Computed values

LAK with a full core hole on r²SCAN geometries predicts that an O atom (neighbours Ga at 1.90 Å (which has 5 O), Zn at 1.99 Å (4 O), Zn at 2.03 Å (4 O), In at 2.61 Å (6 O)) in amorphous phase of In-Ga-Zn-O with 2:1:3 cation stoichiometry (no defects, quench #1, broadening = 1 eV, energy calibrated to expt. ZnO peak) (remark: such values missed their lab check; a learned potential made the glass) has an onset of the O K-edge absorption (where the cross-section reaches 0.25 Mb) of 532.03 eV, a centroid of the O K-edge absorption (over 528 to 548 eV) of 538.28 eV, a peak energy of the O K-edge absorption (1st of 3 peaks) of 534.5 eV, a peak energy of the O K-edge absorption (2nd of 3 peaks) of 537.2 eV and a peak energy of the O K-edge absorption (3rd of 3 peaks) of 545.2 eV.
TASK predicts that interstitial O atom in the vicinity of the a-HfO2/a-InGaZnO4 interface (1.1 Å from interface 1 inside amorphous InGaZnO4, coordinated by 1 Hf + 1 O + 1 Zn in the +2 charge state and by 2 In + 1 Zn in the -2 state) (remark: one site in one model; shallow levels aren't counted; includes a wider rearrangement of the stack; the defect moves or rebonds away from this site) has a stable charge with the Fermi level at the VBM of amorphous InGaZnO4 of 2 e and a stable charge with the Fermi level at the CBM of amorphous InGaZnO4 of -2 e.
rev-vdW-DF2 gives Si3H8 adsorbed on Co/Si-terminated CoSi(100) precovered with 4.3 PF3 per nm² (1.17 nm² cell) (remark: this method missed its lab check on clean surfaces; an adsorbate has partly split; an adsorbed state may be short-lived; it may split as it lands) a change in adsorption energy from the clean surface (positive if weaker) of 2.29 eV.
PBEsol on r²SCAN geometries predicts that vacancy-assisted Na migration in trigonal ditantalum nitride (space group P-31m, trigonal) (substituting for Ta, as a complex with a vacant Ta site) (remark: not checked against measurements) has a solute-vacancy binding energy (positive if they attract) of 0.35 eV.
r²SCAN ΔSCF on r²SCAN+rVV10 geometries predicts that a C atom (bonded to 3 H and Al) of intact adsorbed AlMeCl2 on clean (111) surface of copper (adsorbate coverage of 1.14 per nm²) (remark: its lab check passed, but had no case like this) has a core-level C 1s binding energy (from the Fermi level, calibrated to one measured line) of 283.01 eV.
r²SCAN+rVV10 gives the etch step (*Ge)2(*GeH)Ge(SH) + HF(g) + H2O(g) → (*Ge)2(*GeH)GeF + H2O(g) + H2S(g) (HF replacing SH, with H2O as the proton's relay) on Ge(100)-(2×1), with one SH and one H on each dimer, and every SH on the same side of the row (at a site where one Ge atom starts bonded to S at 2.26, Ge at 2.45, Ge at 2.46, Ge at 2.50 Å, 1.28 nm² cell) a lower bound on the transition state's imaginary frequency of 309 cm-1.
DFT-HSE06 predicts that missing O atom near the interface of amorphous La2O3 with amorphous SiO2 (2.2 Å into a-La2O3 from interface 2, 4 La neighbors (EF = E_VBM of a-La2O3, μ set by O2 molecules)) (remark: one site in one model; not converged with the cell's size; a lower structure may be missing; not checked against measurements) has a formation energy (charge +2) of -1.42 eV.
DFT-r2SCAN predicts that Ti at the Zn position in cubic zinc sulfide (charge state +2) (remark: such values missed their lab check, which had only other elements) has an initial-state S 2p binding-energy shift from the perfect crystal (mean over 4 atoms 2.3 Å from the defect's centre) of 1.28 eV and an initial-state Zn 2p binding-energy shift from the perfect crystal (mean over 11 atoms 3.9 Å from the defect's centre) of 0.89 eV.
DFT-HSE06 predicts that interstitial vanadium paired with a substitutional Au impurity in silicon (ground-state configuration in each charge state) has a relaxation volume (charge -1, Fermi level at the valence band top) of 9.4 Å³, a relaxation volume (charge -1, Fermi level at the conduction band bottom) of 12.2 Å³, a slope of the formation energy with tensile biaxial strain in the (001) plane (charge -1, Fermi level at the valence band top) of -72 meV/%, a slope of the formation energy with tensile strain under uniaxial stress along [110] (charge -1, Fermi level at the valence band top, minimum over orientations) of -58 meV/% and a slope of the formation energy with tensile strain under uniaxial stress along [110] (charge -1, Fermi level at the valence band top, maximum over orientations) of -9 meV/%.
r²SCAN-D4//ωB97X-D3(BJ) predicts that the gas-phase dissociative ionization e⁻ + RuH(iPr-amd)(CO)2 → Ru(iPr-amd)(CO)2⁺ + H + 2 e⁻ (iPr-amd: N,N'-diisopropylacetamidinato) (remark: not checked against measurements; a ground state's spin is unsure) has a thermochemical threshold energy at 0 K of 9.76 eV.
transition-state theory on HSE06-D3(BJ)//r²SCAN+rVV10 gives the ligand transfer O* + COF2 → O-COF* + F*, which hands F to a top In atom (originally bonded to 5 O) on bare bixbyite In2O3(111) surface (1.78 nm² surface cell) (remark: not checked against measurements; a barrierless path may exist; a higher saddle may lie on the way; the saddle covers only a later part of the step) a log10 of the rate constant of crossing the barrier in s⁻¹ (from the adsorbed state, 150 °C) of 11.7, a log10 of the rate constant of crossing the barrier in s⁻¹ (from the adsorbed state, 250 °C) of 11.9 and a log10 of the rate constant of crossing the barrier in s⁻¹ (from the adsorbed state, 350 °C) of 12.1.
rev-vdW-DF2//r²SCAN+rVV10 predicts that the etch step *AlF + *O + HF(g) + H2O(g) → *AlF-F + *O-H + H2O(g) (HF splitting its H-F bond over AlF and O, with H2O as the proton's relay) on a-Al2O3 surface at a coverage of 7.2 F nm⁻² (one Al at the site, coordinated before reaction to one F (1.78 Å) and four O (1.80, 1.88, 1.88, 1.88 Å), cell area 1.11 nm²) (remark: not checked against measurements; a barrierless path may exist; a higher saddle may lie on the way; a lower path may exist; a surface atom is also pulled from its site; one patch of a glass that a learned potential made; one site of one small amorphous model; the saddle covers only a later part of the step; the saddle covers only part of the step; the surface is metastable, as it has a lower form) has a reverse barrier (from the adsorbed products) of 0.03 eV.
DFT-HSE06 predicts that a near-interface Si dangling bond (three N neighbours) with an extra H, Si3N4 on GaN(1-100) (5.0 Å from interface 2 on the amorphous Si3N4 side) (remark: one site in one model; a lower structure may be missing; a form with H as a separate proton is probably lower; not checked against measurements) has a binding energy (positive if bound) relative to interstitial H 4.6 Å into the amorphous Si3N4 (Fermi level at the VBM of GaN) of -5.43 eV and a binding energy (positive if bound) relative to interstitial H 4.6 Å into the amorphous Si3N4 (Fermi level at mid-gap of GaN) of -2.22 eV.
r²SCAN+rVV10 gives the band of the O-H stretch of weakly hydrogen-bonded OH bonded to Si (the higher in wavenumber of 2 such; 2 modes per cell) at the reacting site before the step Hf-O-H* + HfCl4 → Hf-O-HfCl3* + HCl (earlier: HfCl4 binds at O-H and loses Cl as HCl, then H2O replaces the grafted group's Cl with OH, releasing HCl (three times)) on α-cristobalite SiO2(101) with 4.9 single silanols per nm² (1.6 nm² cell) (remark: not checked against measurements) an infrared intensity (per cell, field normal to the surface) of 17 km/mol.
harmonic transition-state theory on RPBE//rev-vdW-DF2 predicts that the reaction Zr(CH3O)(MeCp)2(CH2)* → Zr(CH3O)(MeCp)2* + CH2* on Si-terminated ZrSi2(021) (axes c < a < b) has a log10 of the forward rate constant in s⁻¹ (200 °C) of 2.8, a log10 of the forward rate constant in s⁻¹ (300 °C) of 4.5, a log10 of the forward rate constant in s⁻¹ (400 °C) of 5.7 and a log10 of the backward rate constant in s⁻¹ (300 °C, per site at unit coverages) of 8.6.
a mean-field microkinetic model on rev-vdW-DF2 (worse than guessing on published processes) predicts that thermal Pt ALD on a Pt(111) surface with CpPtMe3 as precursor and HCHO as co-reactant (doses: 10 Pa for 2 s then 100 Pa for 10 s, with 5 s purges) (remark: this model missed its lab check; the precursor already loosens a ligand as it lands; the model has no sink for the precursor's carbon, so any that stays limits growth; no growth of Pt, with solid C favoured; that may be false, as this functional puts deposition too far uphill) has a net Pt growth per cycle (100 °C) of 0.029 atoms/nm², a net Pt growth per cycle (200 °C) of 0.00 atoms/nm², a net Pt growth per cycle (300 °C) of 0.00 atoms/nm² and a net Pt growth per cycle (400 °C) of 0.00 atoms/nm².
DFT-r2SCAN gives substitutional niobium on an titanium site in a-Ti38B25N37 (site-averaged) (remark: not checked against measurements; a learned potential made the glass; sites were chosen for an easy hop of the host's atom) a binding energy to a neighbouring Ti vacancy (positive if they attract) of -0.01 eV.
PBEsol ΔSCF on HSE06 geometries predicts that an O atom (bonded to 2 Al at 1.82 to 1.91 Å, 1 In at 2.16 Å and 1 Zn at 2.18 Å; 2.5 Å from the defect's centre; 0.6 Å into the amorphous Al2O3 from the interface) at an O vacancy (charge +2; 0.4 Å into the amorphous Al2O3 from the interface) in a stack of amorphous Al2O3 on amorphous In3GaZn2O8 (remark: atoms' shifts narrowly missed their lab check; one small model of the interface; includes a wider rearrangement of the stack) has a core-level O 1s binding-energy shift (relative to the same atom without the defect) of 0.42 eV, an initial-state part of the O 1s shift (relative to the same atom without the defect) of 0.52 eV and a final-state (screening) part of the O 1s shift (relative to the same atom without the defect) of -0.10 eV.
PBE0-D3(BJ) on r²SCAN+rVV10 geometries gives the reaction B-O + H2 → B-H + H-O of one molecule with one B-O bond in borosilicate glass with a 4:15 molar ratio of boron to silicon (model composition Si30B8O72) (minimum from a search over such bonds) (remark: barely checked against measurements; the glass is a bond-switching model; probably about 0.2 eV too low, to judge by coupled cluster on molecules) a transition-state energy (relative to the free gas and the empty glass) of 1.74 eV.
a collision-limit estimate on ωB97M-V//PBE0-D3(BJ) predicts that the gas-phase reaction BF3(py) → BF3 + pyridine (py: pyridine) (remark: not checked against measurements) has a log10 of an upper bound on the high-pressure rate constant in s⁻¹ (200 °C) of 7.2, a log10 of an upper bound on the high-pressure rate constant in s⁻¹ (300 °C) of 9.1 and a log10 of an upper bound on the high-pressure rate constant in s⁻¹ (400 °C) of 10.4.
DFT-r2SCAN predicts that a Zn atom (bonded to 5 O at 1.98 to 2.16 Å) in amorphous Ga-Zn-O with Ga:Zn = 1:5 (quenched, defect-free, sample ID 5) (remark: such values missed their lab check; a learned potential made the glass) has a quadrupole coupling C_Q of ⁶⁷Zn of 28.3 MHz and a field-gradient asymmetry η of 0.03.
transition-state theory on r²SCAN+rVV10 gives the reaction Si-CH3 + CH3OH → Si-OCH3 + CH4 of one molecule with one Si-CH3 bond in porous carbon-doped oxide (SiCOH) with a methyl-to-silicon ratio of 2:3 (Si27C18O45H54 supercell) (representative scissile bond of 1.84 Å, attacked Si center bearing 3 O and 1 C, departing C bearing 3 H and 1 Si, angled 111°, 111° and 111° from that bond) (remark: not checked against measurements; the glass is a bond-switching model; may be several orders of magnitude too high; no tunnelling or back reaction) a log10 of the rate constant in s⁻¹ (once the molecule is beside the bond, 25 °C) of -22.2 and a log10 of the rate per bond in s⁻¹ (in equilibrium with the gas at 1 bar, 25 °C) of -22.7.
DD-PBE0 on HSE06 geometries gives Ir at the Zr position in monoclinic zirconia (space group P2_1/c, monoclinic) (charge -2, spin 1/2, about C1 symmetry, nucleus: Zr with 7 O at 2.05 to 2.22 Å, 3.58 Å from the atom with the most spin) (remark: hardly checked against measurements for such a metal; this charge is never the stable one; the isotropic part is numerically unsure by about 3 MHz; the isotropic part lacks core polarization) an isotropic ⁹¹Zr hyperfine coupling a of -5.09 MHz.
HISS gives a V_O–2F complex near the Si4O5N2/Si(001) interface (0.6 angstroms inside the silicon from interface 2) (remark: one site in one model; one charge is only metastable; the same calculation in HSE06 missed its lab check) a transition level above valence band of Si (+1/0) of -0.21 eV.